{"compound": "amorphous In-Ga oxide (In:Ga = 1:5)", "system": "60 Ga atoms, defect-free, quenched sample 2", "method": "DFT (r2SCAN)", "remark": "not checked against measurements; a learned potential made the glass", "mean Ga 1s core-level binding-energy shift in the initial-state approximation for the 34 sites bonded to 4 O, with respect to the mean of all Ga sites [eV]": 0.05, "mean Ga 1s core-level binding-energy shift in the initial-state approximation for the 20 sites bonded to 5 O, with respect to the mean of all Ga sites [eV]": -0.04, "mean Ga 1s core-level binding-energy shift in the initial-state approximation for the 6 sites bonded to 6 O, with respect to the mean of all Ga sites [eV]": -0.12}
{"compound": "low-density amorphous InGaZnO4 (5.53 g/cm³)", "system": "24 Ga atoms, defect-free quenched configuration #2", "method": "DFT (r2SCAN)", "remark": "not checked against measurements; a learned potential made the glass", "mean Ga 1s core-level binding-energy shift in the initial-state approximation for the 18 sites bonded to 4 O, with respect to the mean of all Ga sites [eV]": 0.07, "mean Ga 1s core-level binding-energy shift in the initial-state approximation for the 6 sites bonded to 5 O, with respect to the mean of all Ga sites [eV]": -0.21}
{"compound": "amorphous Ga-Zn oxide (Ga:Zn = 5:1)", "system": "60 Ga atoms, defect-free, quenched sample 1", "method": "DFT (r2SCAN)", "remark": "not checked against measurements; a learned potential made the glass", "mean Ga 1s core-level binding-energy shift in the initial-state approximation for the 29 sites bonded to 4 O, with respect to the mean of all Ga sites [eV]": 0.05, "mean Ga 1s core-level binding-energy shift in the initial-state approximation for the 31 sites bonded to 5 O, with respect to the mean of all Ga sites [eV]": -0.05}
{"compound": "a-Ga-Zn-O (cation ratio Ga:Zn = 1:1)", "system": "36 Ga atoms, defect-free quenched configuration #1", "method": "DFT (r2SCAN)", "remark": "not checked against measurements; a learned potential made the glass", "mean Ga 1s core-level binding-energy shift in the initial-state approximation for the 30 sites bonded to 4 O, with respect to the mean of all Ga sites [eV]": 0.01, "mean Ga 1s core-level binding-energy shift in the initial-state approximation for the 6 sites bonded to 5 O, with respect to the mean of all Ga sites [eV]": -0.06}
{"compound": "amorphous In-Ga oxide (In:Ga = 3:1)", "system": "18 Ga atoms, defect-free, quenched sample 1", "method": "DFT (r2SCAN)", "remark": "not checked against measurements; a learned potential made the glass", "mean Ga 1s core-level binding-energy shift in the initial-state approximation for the 8 sites bonded to 4 O, with respect to the mean of all Ga sites [eV]": 0.09, "mean Ga 1s core-level binding-energy shift in the initial-state approximation for the 10 sites bonded to 5 O, with respect to the mean of all Ga sites [eV]": -0.07}
{"compound": "a-InGaZnO (In:Ga:Zn = 2:2:1)", "system": "28 Ga atoms, defect-free quenched configuration #8", "method": "DFT (r2SCAN)", "remark": "not checked against measurements; a learned potential made the glass", "mean Ga 1s core-level binding-energy shift in the initial-state approximation for the 25 sites bonded to 4 O, with respect to the mean of all Ga sites [eV]": 0.03}
{"compound": "a-InGaZnO (In:Ga:Zn = 2:1:1)", "system": "18 Ga atoms, defect-free quenched configuration #7", "method": "DFT (r2SCAN)", "remark": "not checked against measurements; a learned potential made the glass", "mean Ga 1s core-level binding-energy shift in the initial-state approximation for the 15 sites bonded to 4 O, with respect to the mean of all Ga sites [eV]": 0.03, "mean Ga 1s core-level binding-energy shift in the initial-state approximation for the 3 sites bonded to 5 O, with respect to the mean of all Ga sites [eV]": -0.14}